Compound  Theory  Remark  VBO (β-Al0.75Ga1.25O3 relative to β-Al1.5Ga0.5O3) [eV]
β-Al0.75Ga1.25O3/β-Al1.5Ga0.5O3 on β-Al1.5Ga0.5O3(001)  a dielectric-dependent hybrid + spin-orbit coupling  this method failed a lab check: barrier for holes  0.189